Ir3PtSn4 (P63/mmc), (10-10) surface, slab: large
functional: learned potential, on a structure that it relaxed and DFT didn't
ΔE_H* (MLFF energy and relaxation, not DFT-relaxed): -0.77 eV
ΔE_S* (MLFF energy and relaxation, not DFT-relaxed): -1.05 eV
hydrogen adsorption energy minus sulfur adsorption energy from a machine-learning force field (MLFF), on an MLFF-optimised structure not optimised by DFT: 0.27 eV

MgCo10Zn4Si5 (P4/m), (122) surface, slab: large
functional: learned potential, on a structure that it relaxed and DFT didn't
ΔE_H* (MLFF energy and relaxation, not DFT-relaxed): -0.68 eV

Ir$_3$Fe$_2$ (R$\bar{3}$m), (0001) facet
functional: learned potential, on a structure that it relaxed and DFT didn't
ΔE_H* (MLFF energy and relaxation, not DFT-relaxed): -0.39 eV

CuZrGe$_2$ (P4/nmm), (112) facet, slab: large
functional: learned potential, on a structure that it relaxed and DFT didn't
ΔE_H* (MLFF energy and relaxation, not DFT-relaxed): -0.57 eV
OH adsorption energy from a machine learning potential (structure relaxed with that potential, not DFT): -1.28 eV
MLIP adsorption energy of H relative to that of OH (MLIP-relaxed structure, no DFT relaxation): 0.71 eV